Calculated properties

Formula & Symmetry & System & Theory & Reaction energy for N$_2$ release in the random phase approximation [eV per molecule] \\
\hline
PdAuRe2N4 & P-6m2 & reaction: release_N2 & the RPA on a reaction (on r2SCAN's orbitals) & -0.48 \\